First-principles data

## t-hafnium oxide, Fe in an interstitial position
DD-RSH-CAM results
remark: a lower state may be missing; less sure for a partly filled d or f shell; this method missed its lab check
(+5/+3) thermodynamic transition level above the valence band edge: 2.41 eV
(+5/+3) thermodynamic transition level below the conduction band edge: 4.91 eV
(+3/+2) thermodynamic transition level above the valence band edge: 3.60 eV
(+3/+2) thermodynamic transition level below the conduction band edge: 3.71 eV
(+2/+1) thermodynamic transition level above the valence band edge: 4.91 eV
(+2/+1) thermodynamic transition level below the conduction band edge: 2.40 eV

## bixbyite scandium oxide, substitutional Al impurity at the Sc site, lowest-energy structure taken separately for each charge
HSE06 results
remark: the supercell may bias an open shell's anisotropy; not checked against measurements
change in defect formation energy at -1.5% volumetric strain under hydrostatic deformation, charge state +1, Fermi level at the VBM: -105 meV
change in defect formation energy at +1.5% volumetric strain under hydrostatic deformation, charge state +1, Fermi level at the VBM: 99 meV
E_f(ε) − E_f(0) for charge state q = +1 with E_F at the VBM, biaxial strain ε = -2% in the (001) plane, most favorable orientation: -184 meV
E_f(ε) − E_f(0) for charge state q = +1 with E_F at the VBM, biaxial strain ε = +2% in the (001) plane, most favorable orientation: 172 meV
change in defect formation energy at -1% strain under uniaxial stress along [110] for charge state +1, most favorable orientation, Fermi level at the VBM: -33 meV
change in defect formation energy at +1% strain under uniaxial stress along [110] for charge state +1, most favorable orientation, Fermi level at the VBM: 24 meV

## loss of one H atom from adsorbed Ni(CH2CHCH2) to the surface, forming Ni(CH2CHCH)* and H*, on Si-terminated NiSi2(111)
optB88-vdW//rev-vdW-DF2 results
remark: this method puts whole depositions too far uphill
Δ_rE for separately adsorbed species: 0.86 eV

## cubic Cu (copper) (#225), (111) cleavage through a layer of substitutional Bi on Cu sites, 4.52 Bi atoms/nm² (1 per 4 primitive surface cells), charge-neutral supercell, cleaved between atomic layers 2.06 Å apart
r2SCAN+rVV10 on r2SCAN geometries results
remark: the same calculation in r2SCAN missed its lab check; the guests by themselves already part the crystal
change in relaxed work of separation per Bi atom (bulk-to-surface segregation energy, negative if embrittling): -3.24 eV
relative change in relaxed W_sep vs. the pure crystal: -63.0 %

## bare Co(0001) surface, reaction Zr(NMe2)4 → C8H23N4Zr* + H* (by C-H scission; Zr(NMe2)4 = tetrakis(dimethylamido)zirconium), cell footprint 0.84 nm²
r2SCAN+rVV10 results
remark: crowded by its periodic images
Bader net atomic charge of the reacting C at the saddle point: 0.32 e
Bader net atomic charge of the reacting H at the saddle point: -0.16 e

## dissociative electron attachment to gas-phase TaOI2 yielding TaOI⁻ + I
CCSD(T)//ωB97X-D3(BJ) results
remark: not checked against measurements; includes a large, rough spin-orbit shift
thermochemical threshold E_th(0 K): 1.74 eV

## hydroxyl-terminated α-Al2O3(0001) at a bridging OH coverage of 15.3 nm⁻², C atom (bonded to 3 H and C; one of 4 alike) of intact adsorbed Zr(NEtMe)4, θ = 0.73 nm⁻²
r2SCAN ΔSCF on r2SCAN+rVV10 geometries results
remark: its lab check passed, but had no case like this
C 1s BE (vs. E_vac of the adsorbate-free surface, one-point calibration to experiment): 289.01 eV

## threefold-coordinated Ga with a dangling bond, bonded to two As and one O, near the interface of Al2O3 on the Ga-terminated GaAs(001) surface, interface 1 (cation-terminated upper (001) face of GaAs under Al2O3), 0.7 Å into GaAs
HSE06 results
remark: one site in one model; this method failed its lab check on Si and SiC; includes rebonding
1D configuration coordinate offset ΔQ, charge states +1/-1: 15.7 amu^½ Å

## methylated amorphous SiO2 with 2.8 Si-CH3/nm² and 1.4 OH/nm² (model of SiOCH), (cyclopentadienyl)tris(dimethylamido)hafnium adsorbed, 1.45 nm² supercell, gas pressure 10 Pa
transition-state theory on rev-vdW-DF2//r2SCAN+rVV10 results
remark: not checked against measurements; one patch of a glass that a learned potential made; the slab may have a lower form
log10 of the fractional coverage of physisorbed or chemisorbed intact molecules in equilibrium with the gas at 250 °C, not counting reactions: -7.6

## monoclinic P21/c phase of ZrO2 with 1.56% of the O atoms removed for charge compensation and 6.25% of the cations replaced by La, layer by layer, in adjacent cation planes normal to the b axis of the ferroelectric phase, fully relaxed Zr30La2O63 supercell
r2SCAN+rVV10 results
mean Z* of La: 4.31 e
mean Z* of Zr: 5.28 e
mean Z* of O: -2.65 e

## diamond cubic silicon, B in an interstitial position, q = +1, n_def = 1 × 10²⁰ cm⁻³, no scattering by free carriers
r2SCAN + T-matrix and Boltzmann transport results
remark: this method missed its lab check on dopants that give free carriers
average inverse phonon lifetime due to defects at 1 THz: 0.014 ns⁻¹
average inverse phonon lifetime due to defects at 1.5 THz: 0.091 ns⁻¹
average inverse phonon lifetime due to defects at 2 THz: 0.37 ns⁻¹
average inverse phonon lifetime due to defects at 3 THz: 4.6 ns⁻¹
average inverse phonon lifetime due to defects at 4 THz: 42 ns⁻¹
average inverse phonon lifetime due to defects at 6 THz: 130 ns⁻¹

## one chlorine atom incorporated in delta-phase Ni2Si at the nickel lattice site 4.4 Å below the (100) surface terminated by nickel, b < a < c setting
BEEF-vdW on rescaled rev-vdW-DF2 geometries results
remark: the same calculation in rev-vdW-DF2 missed its lab check on pure metals; the clean slab may be magnetic; metastable, as a structure with a displaced host atom lies lower
energy to replace nickel with chlorine, using ferromagnetic solid nickel and gas-phase HCl minus ½ H2 as reservoirs: 5.22 eV